Ge$_{2}$NiO$_{7}$Rb$_{3}$ (C2/c) was studied in PBE+U, where its maximum atom-resolved spin moment equals 2.090 μ_B.
Within DFT-r2SCAN, RuCoNi (C2/m) is found to have an E$_{f}$ of 0.14 eV/atom.